Q: What does HSE06 give for CaZr2TeO8 (#65) (+3% biaxial strain parallel to (001)) (remark: without LO-TO splitting)?
A: The highest optical phonon frequency at Γ is 753 cm-1.

Task: estimate the r2SCAN result for MgPt2Al (#139) (lattice parameters set to MgPt2In values) (remark: without LO-TO splitting).
Answer: highest optical phonon frequency at Γ 302 cm-1

Task: estimate the PET-OMat-S (machine-learned potential) result for ErCoZn (#74) (remark: without LO-TO splitting).
Answer: highest optical phonon frequency at Γ 254 cm-1

Q: What does MEAM (force field) give for CSi3 (#187) (+2.25% (0001) biaxial strain, out-of-plane dimension fixed) (remark: without LO-TO splitting)?
A: The highest optical phonon frequency at Γ is 834 cm-1.